{"formula": "an As dangling bond (backed by one As, one Ga and one In) near the interface of Al2O3 on As-terminated In0.5Ga0.5As(001)", "case": "1.3 Å into the In0.5Ga0.5As from interface 1, the upper As-terminated (001) face of In0.5Ga0.5As against Al2O3, total charge 0, reaction: As-H + NH3 → As-NH2 + H2", "xc": "HSE06 hybrid DFT", "remark": "one path at one site in one model; may include a change elsewhere in the stack; not checked against measurements", "energy of the initial state relative to the neutral passivated site alone and NH3 in the gas [eV]": -0.49, "energy of the transition state relative to the neutral passivated site alone and NH3 in the gas [eV]": 1.69, "energy of the final state relative to the neutral passivated site alone and NH3 in the gas [eV]": 0.69}
{"formula": "H_i in the interfacial region of HfSiO4 on Si(001)", "case": "0.1 Å into the Si from interface 1, the upper (001) face of Si against HfSiO4, bonded to 1 O at charge +1, bonded to 1 Si at charge -1", "xc": "TASK", "remark": "one site in one model; includes a wider rearrangement of the stack; not converged with the cell's size; its depth differs with its charge; the same calculation in HSE06 missed its lab check", "transition level above valence band of Si (+1/-1) [eV]": 0.85}
{"formula": "CH3C(CH3)NCCH3 adsorbed on Al-terminated NiAl(100)", "xc": "rev-vdW-DF2", "net Bader charge on the adsorbate [e]": -2.35, "work function change on adsorption (one adsorbate per 1.0 nm²) [eV]": -0.22, "highest harmonic wavenumber of the adsorbate [cm-1]": 2994}
{"formula": "perovskite SrZrO3 with 2 Gd for Sr and 1 Sr vacancy in 8 formula units", "case": "lowest arrangement found, stress-free, space group Pm, pseudocubic axes a ≤ b ≤ c, single domain at 0 K and fixed strain", "xc": "DFT-LDA", "remark": "not checked against measurements", "permittivity between fields of ±1 MV/cm (along a)": 29.1, "polarization induced by 1 MV/cm (along a, in the stiffer sense) [μC/cm²]": 2.47, "energy density stored at 1 MV/cm (along a, in the stiffer sense) [J/cm³]": 1.23, "polarization induced by 1 MV/cm (along a, in the softer sense) [μC/cm²]": 2.51, "energy density stored at 1 MV/cm (along a, in the softer sense) [J/cm³]": 1.25}
{"formula": "the reaction Mo((CH3)3CN)2(NH3)* → Mo((CH3)3CN)2(NH2)* + H* on Mo/N-terminated β-Mo2N(001)", "xc": "harmonic transition-state theory on rev-vdW-DF2", "remark": "this method missed its lab check on barriers; the program warned about an electronic state", "log10 of the forward rate constant in s⁻¹ (200 °C)": 3.9, "log10 of the forward rate constant in s⁻¹ (300 °C)": 5.3, "log10 of the forward rate constant in s⁻¹ (400 °C)": 6.3, "log10 of the backward rate constant in s⁻¹ (300 °C, per site at unit coverages)": -2.0}
{"formula": "amorphous ternary oxide containing indium and zinc in a mole ratio of 1 to 1", "case": "Zn atom (bonded to 3 O; to 4 O without the defect; 1.70 Å from the defect) at an O vacancy holding one H (charge -1; as H on metal; the missing O was bonded to 1 In and 2 Zn; nearest metals Zn at 1.7 Å, In at 1.9 Å, Zn at 2.0 Å, Zn at 3.1 Å and Zn at 3.4 Å)", "xc": "r2SCAN meta-GGA", "remark": "not checked against measurements; a learned potential made the glass; it may ionize in a larger cell; metals trap two of the electrons, and in HSE06 such forms are almost never as stable as charge +1; without the cell's charged background, about 0.2 eV higher per unit of positive charge; with the core hole its sign may differ", "initial-state Zn 1s binding-energy shift (relative to its element's mean in the defect-free film) [eV]": 0.35, "initial-state Zn 1s binding-energy shift (relative to the same atom without the defect) [eV]": 0.65}
{"formula": "N vacancy near the interface of SiO2 on Si3N4 (model 2)", "case": "0.0 Å into the amorphous Si3N4 from interface 1", "xc": "TASK", "remark": "one site in one model; one charge is only metastable; the glass itself may hold the carrier; the defect moves or rebonds away from this site; includes a wider rearrangement of the stack; its rebonding leaves an atom further out short of a bond; an unsure charge correction; the same calculation in HSE06 missed its lab check", "transition level above valence band of amorphous Si3N4 (+3/+1) [eV]": -0.09}
{"formula": "zinc blende GaN with Dy on 4.17% of the cation sites", "case": "stress-free, one quasi-random Ga46Dy2N48 cell", "xc": "r2SCAN+rVV10", "remark": "not checked against measurements", "lattice constant a [Å]": 4.521}
{"formula": "a-InGaZnO (In:Ga:Zn = 10:1:1)", "case": "O atom (bonded to 4 In at 2.11 to 2.46 Å), defect-free, quenched sample 7", "xc": "HSE06 on r2SCAN geometries", "remark": "such values missed their lab check; a learned potential made the glass", "quadrupole coupling C_Q of ¹⁷O [MHz]": 1.89}
{"formula": "SiH3CH3(ads) → SiH2CH3(ads) + H(ads) on WSi2(112) (tetragonal, Si termination, W precoverage 18.5 nm⁻²)", "case": "1.24 nm² cell", "xc": "harmonic transition-state theory on rev-vdW-DF2", "remark": "this method missed its lab check on clean surfaces' barriers; an adsorbed state may be short-lived; it may split as it lands; the barrier may be far too high, as the path may not begin at the reactant's lowest pose; the layer is metastable; the barrier may be far too high, as the top wasn't joined to the reactant; no saddle, as the path falls straight to the products", "log10 of the forward rate constant in s⁻¹ (200 °C)": 7.1, "log10 of the forward rate constant in s⁻¹ (300 °C)": 8.1, "log10 of the forward rate constant in s⁻¹ (400 °C)": 8.7}
{"formula": "TiF3-NHTi(OH)3 + H3O⁺ acid hydrolysis reaction (aq, Ti–N cleavage, cluster model of oxidized Ti nitride surface)", "case": "3 further explicit waters, etchant at 1 mol/L, hydrolysis", "xc": "ωB97M-V/C-PCM//B3LYP-D4", "remark": "this method missed its lab check; the change with temperature is unreliable; the metal has fewer neighbors than in many solids, so may react far more easily than its film; the metal may hold too few waters; ωB97M-V's barriers on metals are below measured ones; forms with a further bridge, which can be much lower, were left out", "log10 of the Eyring rate per bond in s⁻¹ (80 °C, 1 mol/L of etchant)": 6.7, "log10 of the Eyring rate per bond in s⁻¹ (160 °C, 1 mol/L of etchant)": 7.9}
{"formula": "MgO", "sg": "Fm-3m, No. 225", "case": "substitutional Ag impurity at the Mg site, charge 0, spin 1/2, about D4h symmetry, nucleus: Mg with 6 O at 1.99 to 2.12 Å, 4.25 Å from the atom with the most spin, mean of 4 alike", "xc": "r2SCAN on HSE06 geometries", "remark": "the isotropic part lacks core polarization", "isotropic ²⁵Mg hyperfine coupling a [MHz]": -0.79, "axial ²⁵Mg hyperfine coupling b (A∥ = a + 2b) [MHz]": -0.20}